DFT results

At the r2SCAN+rVV10 level, Cu₂ZnSnTe₃Se [Cm] (remark: without scattering by electrons) shows a r2SCAN phonon thermal conductivity in the a direction at room temperature from Boltzmann transport theory of 8.32 W m⁻¹ K⁻¹, a lattice thermal conductivity along the b axis at room temperature (BTE, r2SCAN) of 8.15 W m⁻¹ K⁻¹, a lattice thermal conductivity along the c axis at room temperature (BTE, r2SCAN) of 7.72 W m⁻¹ K⁻¹, a Tr(κ_L)/3 of the isotopically pure material at room temperature (BTE, r2SCAN functional) of 8.06 W m⁻¹ K⁻¹ and a maximum directional lattice thermal conductivity at room temperature from the Boltzmann transport equation with r2SCAN of 8.33 W m⁻¹ K⁻¹. According to DFT (r2SCAN), ErFe₅Al₇ [Imm2] has a cell volume per atom of 14.4 Å3/atom. According to DFT (r2SCAN), the (1̄12) surface of Sr₂La₂MgTi₃O₁₂ [P1] has a surface energy of 1.26 J/m². According to DD-RSH-CAM with spin-orbit coupling, YTiNbO6 [P21/c] has a calculated DD-RSH-CAM minimum direct gap minus fundamental gap of 0.01 eV. At the r2SCAN+U level, La₂CoGaO₆ [R3̄] shows a rigidity modulus of 74 GPa and an E of 197 GPa. According to hybrid DFT (HSE06), TaO(AsO4) [Pnma] has a total magnetic moment per atom of 0.00 Bohr magnetons per atom. According to r2SCANh, Hf₃SnO₈ [P2] has a calculated band gap of 5.37 eV. At the DFT (r2SCAN) level, MgB₆ (magnesium hexaboride) [Pm3̄m] shows an enthalpy of formation of -0.04 eV/atom. At the DFT (r2SCAN) level, C-type aluminum metaphosphate shows a highest piezoelectric coupling k² for thickness-longitudinal vibration of 0.0 %, a d_33,max of 0.2 pC/N, a highest longitudinal piezoelectric stress constant of 0.03 C/m2, a highest e31,f of a substrate-clamped film of 0.04 C/m2, a maximum longitudinal piezoelectric voltage coefficient of 4.2 mV m/N and a max. harvester FoM e31,f²/ε of 0.0 GPa. According to anisotropic Eliashberg theory in r2SCAN, Sc₅O₇ [C2/m] (spin-orbit: if heavy) has a r2SCAN superconducting critical temperature from the anisotropic Eliashberg equations with any spin–orbit coupling (SOC) correction applied of 1.4 K. At the r2SCAN with the coupling to phonons level, ZrTaC₂ [R3̄m] shows a r2SCAN Sommerfeld coefficient of 4.05 mJ/(mol K²). According to r2SCAN+rVV10, the (0001) surface of Mo2TeSe3 [P3m1] has a surface energy of 0.20 J/m². According to DFT (r2SCAN), the (112̄) surface of Mg₂In₆Sn [P1̄] has a surface energy of 0.40 J/m². At the HSE06, with a core hole level, Na₄Au₃Al [R3m] (element: Al) shows a HSE06 range of Al 2p3/2 core-level binding energies over all sites of 0.00 eV. At the strained cells' stresses (r2SCAN) level, Y₃AlO₆ [Cmc2₁] shows a P-wave modulus (AMSET input) of 247 GPa. According to linear response in r2SCAN, Zr5O2N [C2/c] has an electron-phonon interaction constant λ of 0.468. According to DFT (r2SCAN), Ca₃TeO₆ (calcium orthotellurate) [P2₁/c] has a r2SCAN phonon thermal conductivity in the a direction at room temperature from Boltzmann transport theory of 3.22 W m⁻¹ K⁻¹, a lattice thermal conductivity along the b axis at room temperature (BTE, r2SCAN) of 3.43 W m⁻¹ K⁻¹, a lattice thermal conductivity along the c axis at room temperature (BTE, r2SCAN) of 3.23 W m⁻¹ K⁻¹, a phonon mean free path at 50% cumulative lattice thermal conductivity at room temperature (BTE, r2SCAN) of 27.2 nm, a Tr(κ_L)/3 of the isotopically pure material at room temperature (BTE, r2SCAN functional) of 3.36 W m⁻¹ K⁻¹ and a four-phonon contribution to the total scattering rate of heat-carrying phonons at room temperature (BTE, r2SCAN) of 15.2 %. According to r2SCAN+rVV10, Hf₂Pt₃ [Cmcm] has an enthalpy of formation of -1.18 eV/atom. According to hybrid DFT (HSE06), NaScTe₂ [R3̄m] has a cell volume per atom of 28.9 Å3/atom. At the DFT (r2SCAN) level, the (110) surface of Ag₂SiO₃ (silver metasilicate) [Cmc2₁] shows a surface energy of 0.45 J/m². At the DFT (r2SCAN) level, Ag₂BeSiTe₄ [I4̄2m] shows a mass density of 5.61 g/cc, a signed distance to the hull of all other phases (positive above) of 61 meV atom⁻¹ and a cohesion energy of 3.05 eV/atom. At the DFT (r2SCAN) level, Cu2InAlSe2S2 [C2] shows a mass density of 4.78 g/cc, a signed distance to the hull of all other phases (positive above) of 45 meV atom⁻¹ and a cohesion energy of 3.81 eV/atom. According to DFT (r2SCAN), lanarkite (monobasic lead sulfate) has a r2SCAN electronic dielectric constant of 3.81. According to r2SCAN+DMFT at 600 K with a fixed double counting, Fe₃AlSi₂ [P3̄m1] (double counting: fixed, bands: r2scan, kelvin: 600) (remark: with mostly assumed scattering) has a thermoelectric power factor S²σ of the paramagnetic phase at 600 K from DMFT of 71.9 μW/(cm K²) and a DMFT electronic thermal conductivity κ_e at 600 K of 49.8 W m⁻¹ K⁻¹. According to hybrid DFT (HSE06), Ag₂S₃ [Fdd2] has an enthalpy of formation of -0.03 eV/atom. At the DFT (r2SCAN) level, Li₄CoTeO₆ [C2] (remark: the magnetic order is undecided) shows a total magnetic moment per atom of 0.25 Bohr magnetons per atom. At the r2SCAN+rVV10 level, the (010) surface of Hf₂Sb₃Te [Pnnm] shows an electron work function of 4.33 eV. At the BSE on r2SCAN level, LaWN3 [R3c] shows a nitrogen K-edge XANES linear dichroic signal of 1.23 Mb and a BSE depth of the lowest-energy N K-edge XAS peak below the CBM of 0.0 eV. According to r2SCAN+U, fayalite (iron orthosilicate) has a r2SCAN+U BTE phonon MFP at 50% thermal conductivity accumulation at room temperature of 16.9 nm and a r2SCAN+U BTE 4ph share of heat-carrying phonon scattering at room temperature of 9.3 %. At the r2SCANh level, InGaSe₃ [P6₁] shows a total magnetic moment per atom of 0.00 Bohr magnetons per atom. At the DFT (r2SCAN) level, Sc2AlN [C2/c] shows a calculated band gap of 0.00 eV. At the r2SCANh level, Na₂Ti₆O₁₃ (sodium hexatitanate) [C2/m] shows an ion-clamped dielectric constant of 4.50, a lowest zone-centre optical mode frequency of 59 1/cm and a highest Γ-point phonon frequency including LO–TO splitting of 1024 1/cm.